Simulation summary

crystal & symmetry & functional & result \\
\hline
Li2Co6Pd2In3 & P63/mmc & GGA-PBE & unit-cell parameter a 4.836 Å; cell length c 19.20 Å \\
NiMnCoO$_{4}$ & Imma & PBE+U & unit-cell parameter a 5.881 Å; b lattice parameter 5.906 Å; cell length c 8.476 Å \\